DFT results

## LaPtP in P-6m2, (10-11) surface, sites: 1
RPA, on RPBE's structures results
H adsorption energy (RPA): -0.75 eV

## NaCuSe in P4/nmm
hybrid DFT (HSE06) results
theoretical E_gap: 1.22 eV

## Hf3Mo9N16 in P2/m, dilute limit of O doping
DFT (r2SCAN) results
solution energy of O on the N site at saturation: 1.00 eV
relaxation volume of O on the N site: 1.6 Å3

## Ba2Ta2O7 in Cmcm
DFT (r2SCAN) results
average volume per atom: 14.8 A^3/atom